[DFT-HSE06] wurtzite AlN [P63mc], Li on Al's site next to a vacancy of N, charge +2, spin 1/2, about Cs symmetry, nucleus: Li with 3 N at 1.86 to 2.20 Å, part of the defect, 2.2 Å from the atom with the most spin: isotropic ⁷Li hyperfine coupling a = -11.7 MHz, axial ⁷Li hyperfine coupling b (A∥ = a + 2b) = 3.51 MHz, quadrupole coupling eQVzz/h of ⁷Li = 0.53 MHz, field-gradient asymmetry η = 0.49, net spin on the atom (in its Voronoi cell) = 0.032 electrons, net s spin on the atom (in its PAW sphere) = -0.001 electrons